Simulation summary

With MACE-MPA-0 (machine-learned potential), we obtain for a freestanding sheet of BiSbSe₃ (+2% biaxial strain in its plane) an energy relative to the unstrained cell of 4.972 meV/atom and a mean in-plane stress, positive in tension of 1.295 N/m.

Calculations on Na2MnGeS4 in I-42m (-1.2% biaxial strain in the (110) plane) with MACE-MPA-0 (machine-learned potential) yield an energy relative to the unstrained cell of 1.434 meV/atom and a mean in-plane stress, positive in tension of -0.899 GPa.

With PET-OMat-S (machine-learned potential), we obtain for In2AlAs3 in I-4m2 (-3.6% biaxial strain in the (110) plane, other dimensions held) an energy relative to the unstrained cell of 29.05 meV/atom and a mean in-plane stress, positive in tension of -5.094 GPa.

With CHGNet 0.3.0+D3(BJ) (machine-learned potential), we obtain for half-Heusler ScAuSn in F-43m (+3% uniaxial strain along [001], other dimensions held) an energy relative to the unstrained cell of 4.815 meV/atom and a uniaxial stress, positive in tension of 2.300 GPa.

Calculations on PtNiSi2 in Pmn21 (-1.6% biaxial strain in the (001) plane) with PET-OMat-S (machine-learned potential) yield an energy relative to the unstrained cell of 5.747 meV/atom and a mean in-plane stress, positive in tension of -4.203 GPa.

Calculations on LiAg₃O₂ in Ibam (+2% biaxial strain in the (001) plane) with SevenNet-l3i5+D3(BJ) (machine-learned potential) yield an energy relative to the unstrained cell of 4.450 meV/atom and a mean in-plane stress, positive in tension of 2.488 GPa.

With DFT (PBEsol), we obtain for Ba2TiSnO6 in P4/mmm (-1% biaxial strain in the (100) plane) an energy relative to the unstrained cell of 2.922 meV/atom and a mean in-plane stress, positive in tension of -3.576 GPa.

Calculations on rutile TiO₂ (-1% biaxial strain in the (001) plane) with GFN1-xTB (tight binding) yield an energy relative to the unstrained cell of 1.445 meV/atom and a mean in-plane stress, positive in tension of -2.545 GPa.